Calculated properties

| Compound | Symmetry | System | Method | Remark | Result |
|---|---|---|---|---|---|
| PdPbF6 | R-3m | - | GGA-PBEsol | - | heat of formation -1.73 eV atom⁻¹ |
| BaCa3Ge8 | R32 | on the lattice of BaCa3Si8 | r²SCAN | - | computed VBM–CBM gap 0.00 eV |
| CuAu2Zn | P4mm | - | GGA-PBEsol | - | heat of formation -0.11 eV atom⁻¹ |
| NiMnYGe$_{2}$ | F222, no. 22 | - | GGA-PBEsol | - | magnetic moment 0.61 Bohr magnetons per atom |
| InMg$_{3}$N$_{3}$ | P4/mmm, no. 123 | - | DFT-LDA | without LO-TO splitting | highest Γ-point phonon frequency 647 cm^-1 |
| Ba3SrPt4Ni4 | Pmm2 | - | r²SCAN | - | V/N 19.3 Å^3/atom |
| Sn$_{3}$Pb$_{3}$S$_{2}$Se$_{4}$ | P$\bar{3}$m1, no. 164 | - | r²SCAN | without LO-TO splitting | highest Γ-point phonon frequency 228 cm^-1 |
| cubic perovskite MgRbCl$_{3}$ | - | -0.5% biaxial strain in the (110) plane | HSE | - | computed direct gap E$_{g}$,dir 6.046 eV; strain energy per atom 0.270 meV per atom; average in-plane stress (tensile positive) -0.344 GPa |
| TaGa$_{2}$SbO$_{8}$ | Cmmm, no. 65 | - | GGA-PBEsol | - | electron effective mass m* 0.57 m0 |
| CSi$_{3}$ | R3m, no. 160 | - | r²SCAN | - | D$_{calc}$ 2.726 g/cm³; ⟨d$_{NN}$⟩ 2.023 angstrom; a 3.395 angstrom; lattice parameter c 17.62 angstrom; average nearest-neighbor distance at the 4-coordinate C site 2.006 angstrom |
| W$_{2}$MoTa | P2/m, no. 10 | - | r²SCAN | - | D$_{calc}$ 16.47 g/cm³; ⟨d$_{NN}$⟩ 2.748 angstrom; a 2.771 angstrom; b lattice parameter 4.519 angstrom; lattice parameter c 5.276 angstrom; conventional-cell β 100.4 degrees |
| In2AlGaB2As6 | P1 | - | PET-OMat-S (machine-learned potential) | - | heat of formation -0.07 eV atom⁻¹ |
| MoTa$_{2}$ | P4/nmm, no. 129 | - | r²SCAN | - | a 3.227 angstrom; lattice parameter c 9.870 angstrom; D$_{calc}$ 14.80 g/cm³; ⟨d$_{NN}$⟩ 2.795 angstrom |
| In2S2Te | Immm | on the lattice of Lu2S2Te | GGA-PBEsol | - | density of states N(E) averaged over approximately E$_{F}$ ± 0.2 eV 0.231 states/eV per atom |
| AlGaInYP$_{4}$ | Pm, no. 6 | - | optPBE-vdW | - | computed VBM–CBM gap 0.92 eV |
| PtV$_{3}$Hf$_{2}$ | R$\bar{3}$m, no. 166 | +1.5% uniaxial strain along [0001] | PET-OMAD-S (machine-learned potential) | - | lowest optical-branch frequency at the BZ center (negative for an imaginary mode) 105.0 cm^-1 |
| ScInW2O8 | P-3m1 | - | r²SCAN | without LO-TO splitting | highest Γ-point phonon frequency 1013 cm^-1 |
| RuNb$_{3}$CN$_{2}$ | Imm2, no. 44 | - | r2SCAN+SOC | - | density of states N(E) averaged over approximately E$_{F}$ ± 0.2 eV 0.532 states/eV per atom |
| In$_{4}$CuAg | P4/mmm, no. 123 | - | DFT-LDA | - | lowest optical-branch frequency at the BZ center (negative for an imaginary mode) 71.15 cm^-1 |
| Pb$_{3}$GaIn$_{2}$Zn$_{2}$Sr$_{2}$ | C2, no. 5 | - | N12 | - | V/N 27.0 Å^3/atom |
| Hg4STe3 | P3m1 | - | MACE-MPA-0 (machine-learned potential) | - | V/N 34.6 Å^3/atom |
| TiVRu2Si4 | P4/mmm | - | r²SCAN | - | bulk modulus K 206 GPa |
| CrAuO$_{2}$ | Cmcm, no. 63 | - | HSE | - | heat of formation -1.49 eV atom⁻¹ |
| Ga$_{2}$Mg$_{2}$S$_{2}$Se$_{3}$ | P$\bar{3}$m1, no. 164 | - | r2SCAN+D3(BJ) | - | computed direct gap E$_{g}$,dir 1.221 eV |